Computed values

r2SCAN shifted to the HSE06 gap predicts that PbCd(SeO3)2 in R-3 has a direct absorption edge (α = 1 μm⁻¹) of 4.37 eV, a theoretical absorption onset energy minus bandgap of 0.05 eV, a direct absorption edge (α = 10 μm⁻¹) of 4.74 eV, a direct optical absorption coefficient α at λ = 589 nm of 0.00 per μm and a theoretical maximum power conversion efficiency of a 0.5 μm thick solar cell from direct absorption of 0.0 %. r2SCAN shifted to the HSE06 gap predicts that CeSi₃N₅ in P2₁2₁2₁ has a direct absorption edge (α = 1 μm⁻¹) of 4.28 eV, a theoretical absorption onset energy minus bandgap of 0.00 eV, a direct absorption edge (α = 10 μm⁻¹) of 6.21 eV, a direct optical absorption coefficient α at λ = 589 nm of 0.00 per μm and a theoretical maximum power conversion efficiency of a 0.5 μm thick solar cell from direct absorption of 0.0 %. r2SCAN shifted to the HSE06 gap predicts that ZnCaOSe in Pnma has a direct absorption edge (α = 1 μm⁻¹) of 3.30 eV, a theoretical absorption onset energy minus bandgap of 0.10 eV, a direct absorption edge (α = 10 μm⁻¹) of 4.49 eV, a direct optical absorption coefficient α at λ = 589 nm of 0.00 per μm and a theoretical maximum power conversion efficiency of a 0.5 μm thick solar cell from direct absorption of 2.1 %. r2SCAN+rVV10 shifted to the HSE06 gap predicts that ordered Cs₀.₅Rb₁.₅TlBr₃ in C2/m has a direct absorption edge (α = 1 μm⁻¹) of 4.61 eV, a theoretical absorption onset energy minus bandgap of 0.06 eV, a direct absorption edge (α = 10 μm⁻¹) of 5.11 eV, a direct optical absorption coefficient α at λ = 589 nm of 0.00 per μm and a theoretical maximum power conversion efficiency of a 0.5 μm thick solar cell from direct absorption of 0.0 %. r2SCAN+U+rVV10 shifted to the HSE06 gap predicts that VErCsBr₆ in P312 (remark: 4f levels left out) has a direct absorption edge (α = 1 μm⁻¹) of 4.29 eV, a theoretical absorption onset energy minus bandgap of 0.11 eV, a direct absorption edge (α = 10 μm⁻¹) of 5.99 eV, a direct optical absorption coefficient α at λ = 589 nm of 0.00 per μm and a theoretical maximum power conversion efficiency of a 0.5 μm thick solar cell from direct absorption of 0.0 %. r2SCAN+rVV10 shifted to the HSE06 gap predicts that RuHF₆ in P1̄ has a direct absorption edge (α = 1 μm⁻¹) of 3.19 eV, a theoretical absorption onset energy minus bandgap of 0.01 eV, a direct absorption edge (α = 10 μm⁻¹) of 3.21 eV, a direct optical absorption coefficient α at λ = 589 nm of 0.00 per μm and a theoretical maximum power conversion efficiency of a 0.5 μm thick solar cell from direct absorption of 1.9 %. r2SCAN+U shifted to the HSE06 gap predicts that VSb₄O₁₂ in P1 has a direct absorption edge (α = 1 μm⁻¹) of 2.96 eV, a theoretical absorption onset energy minus bandgap of 0.13 eV, a direct absorption edge (α = 10 μm⁻¹) of 4.13 eV, a direct optical absorption coefficient α at λ = 589 nm of 0.00 per μm and a theoretical maximum power conversion efficiency of a 0.5 μm thick solar cell from direct absorption of 4.4 %. r2SCAN+U shifted to the HSE06 gap gives VZr₂NaF₁₁ in C2/m a direct absorption edge (α = 1 μm⁻¹) of 3.17 eV, a theoretical absorption onset energy minus bandgap of 0.01 eV, a direct absorption edge (α = 10 μm⁻¹) of 3.57 eV, a direct optical absorption coefficient α at λ = 589 nm of 0.00 per μm and a theoretical maximum power conversion efficiency of a 0.5 μm thick solar cell from direct absorption of 2.6 %.